Simulation summary

| Crystal | Symmetry | Method | Remark | Result |
|---|---|---|---|---|
| K2LiRhF6 | Fm-3m, cubic | AM05 | - | theoretical energy gap 1.8 eV |
| Nb3TaMo4 | P4/mmm, tetragonal | MACE-MPA-0 (machine-learned potential) | without LO-TO splitting | highest optical phonon frequency at Γ 249 cm⁻¹ |